Computed values

bare Cu(100), ordered monolayer of the carboxylic acid C13H23F3O2 (R-COOH → RCOO* + ½ H2, R = 12,12,12-trifluorododecyl), 4.51 molecules per nm², 2 per cell / r²SCAN+rVV10 on rev-vdW-DF2 geometries (remark: not checked against measurements) / ΔE_rxn per molecule (vs uncoated surface + gas, negative if favourable) -2.16 eV / work function of the bare surface 4.65 eV
gaseous Ti(OEt)4, name: tetraethoxotitanium / binary-encounter-Bethe (BEB) theory on G0W0 levels//ωB97X-D3(BJ) (remark: not checked against measurements) / electron-impact total ionization cross section (TICS) at 70 eV 34.7 Å² / electron-impact total ionization cross section (TICS) at 100 eV 34.3 Å² / electron-impact total ionization cross section (TICS) at 200 eV 27.9 Å² / electron-impact total ionization cross section (TICS) at 500 eV 16.7 Å² / electron-impact total ionization cross section (TICS) at 1000 eV 10.2 Å²
nitrided GeO2 on (001) germanium, Ge dangling bond (backed by three Ge) with added F (charge 0; 0.7 Å into the Ge from the interface; nearest its centre are F at 0.9 Å, Ge at 0.9 Å and Ge at 2.6 Å) in a stack / PBEsol on HSE06 geometries (remark: atoms' shifts narrowly missed their lab check; one small model of the interface) / initial-state contribution to the defect-induced Ge 2p binding-energy shift of an atom 0.9 Å from the defect's center 0.38 eV / initial-state contribution to the defect-induced Ge 2p binding-energy shift of an atom 2.6 Å from the defect's center -0.03 eV / initial-state contribution to the defect-induced Ge 2p binding-energy shift of an atom 2.8 Å from the defect's center 0.03 eV / initial-state contribution to the defect-induced Ge 2p binding-energy shift of an atom 2.9 Å from the defect's center 0.05 eV / initial-state contribution to the defect-induced O 1s binding-energy shift of an atom 3.2 Å from the defect's center -0.24 eV / initial-state contribution to the defect-induced O 1s binding-energy shift of an atom 3.4 Å from the defect's center -0.06 eV
transition state of the gas-phase ligand exchange WCl6 + Al(N(CH3)2)3 → W(N(CH3)2)Cl5 + Al(N(CH3)2)2Cl, elementary reaction 1 of 2 in the spin-singlet route / ωB97X-V / imaginary frequency magnitude 87 cm⁻¹ / Σq_Hirshfeld (atoms of reactant 1) 0.17 e
adsorbed Hf(NH2)(HF)F3 on Hf/N-terminated HfN(100) / RPBE//rev-vdW-DF2 (remark: the same calculation in rev-vdW-DF2 missed its lab check; some starts fell apart, so it may be short-lived) / formation energy referenced to solid Hf and gas-phase HF, NH3 and H2 -7.72 eV
non-crystalline Ga-Zn oxide of metal composition Ga:Zn = 1:5, Ga atom (bonded to 4 O; 3.84 Å from the defect) at an O vacancy holding one H (charge -1; as H on metal; the missing O was bonded to 2 Ga and 1 Zn; nearest metals Ga at 1.4 Å, Ga at 1.6 Å, Zn at 1.7 Å, Zn at 3.2 Å and Zn at 3.3 Å) / r2SCAN meta-GGA (remark: not checked against measurements; a learned potential made the glass; it may ionize in a larger cell; metals trap two of the electrons, and in HSE06 such forms are almost never as stable as charge +1; without the cell's charged background, about 0.2 eV higher per unit of positive charge; with the core hole its sign may differ) / Ga 1s binding energy shift in the initial-state approximation, relative to the Ga mean in the pristine film 0.18 eV / initial-state chemical shift of the Ga 1s XPS binding energy from the same atom's defect-free value -0.06 eV
amorphous 3:1:2 indium-gallium-zinc oxide, O atom (bonded to 3 In and 1 Ga; 3.23 Å from the defect) at an O vacancy holding one H (charge -1; as H on metal; the missing O was bonded to 1 In and 2 Zn; nearest metals Zn at 1.8 Å, In at 1.9 Å, Zn at 1.9 Å, In at 3.1 Å and Ga at 3.5 Å) / LAK on r²SCAN geometries (remark: such values missed their lab check; a learned potential made the glass; it may ionize in a larger cell; metals trap two of the electrons, and in HSE06 such forms are almost never as stable as charge +1) / oxygen-17 quadrupolar coupling C_Q -1.92 MHz
(100)-oriented Si0.5Ge0.5 with a 2×1 surface whose dimer atoms each carry one H, etch step (*Ge)GeH3 → *GeH + GeH2(g) (GeH2 leaving; once the site has reacted with 2 H2), A_cell = 1.22 nm² / HSE06-D3(BJ)//r²SCAN+rVV10 (remark: r2SCAN+rVV10 missed its lab check on desorption; may include the relief of strain in an etched pit; one random arrangement of the alloy) / ΔE_rxn (to separated products) 2.28 eV
Mg/Ge co-substituted wurtzite GaN with cation-site fractions of 16.7% Mg and 16.7% Ge, σ = 0, Ga32Mg8Ge8N48 SQS (one configuration), homogeneous P reversal, wurtzite → h-BN-like → inverted wurtzite / DFT-LDA (remark: the same calculation in r2SCAN+rVV10 missed its lab check; real films switch at far lower fields) / ideal coercive field from the steepest point of the switching energy profile, forward 39.3 MV/cm / intrinsic coercive field from the maximum slope of the switching path, backward 39.5 MV/cm
one Cl atom on free-standing graphene with an O-substituted divacancy (4 rim atoms replaced), TS geometry for crossing the membrane / r²SCAN+rVV10 (remark: bonds of the sheet break open; the spin state depends on the k-mesh) / M_tot (spin) 0.00 μB
Ge-on-Zn substitutional defect near the amorphous HfO2/amorphous InGaZn4O7 heterointerface, distance from interface 1 into the amorphous InGaZn4O7: 1.7 Å / r2SCAN meta-GGA (remark: one site in one model; shallow levels aren't counted) / charge state stable throughout the band gap of amorphous InGaZn4O7 2 e
IrAl in Pm-3m, randomly distributed Ti_Al substitutional defects, c = 6.1/100 per lattice site, or 12% relative to Al sites only / DFT (PBEsol) (remark: a cell changed shape, which a film might not allow) / typical nearest-neighbour Ti–Ti separation 3.54 Å / typical nearest-neighbor distance from Ti to Al 2.93 Å / typical nearest-neighbor distance from Ti to Ir 2.60 Å / typical nearest-neighbour Al–Al separation 2.93 Å / typical nearest-neighbor distance from Al to Ir 2.59 Å / typical nearest-neighbour Ir–Ir separation 2.93 Å